First-principles data

Crystal & Symmetry & Method & Remark & ΔE$_{f}$ [eV/atom] \\
\hline
B$_{2}$In$_{3}$P$_{5}$ & R-3m & MACE-MPA-0 (machine-learned potential) & doubtful: it relaxed to a cell whose proportions differ from the given one's by over 8% & 0.30 \\